First-principles data

Crystal  Space group  Functional  Electron effective mass [m₀]
Ba2NbMoN5  Cmc2_1, no. 36  r2SCAN  1.20
YSnF7  P21  r2SCAN  0.85
Mg2MnO4  Cmmm, no. 65  r2SCAN+U  1.90
Tl2PtBr2Cl4  I4/mmm, no. 139  r2SCAN+rVV10  0.56
Al2WO6  P4_2/mnm, no. 136  r2SCAN  1.00
C7H9BO3  P2_1/c, no. 14  r2SCAN+rVV10  3.30
Ba2GeS5  Cm  r2SCAN+rVV10  0.97
ZnInVF6  C2, no. 5  r2SCAN+U  23.00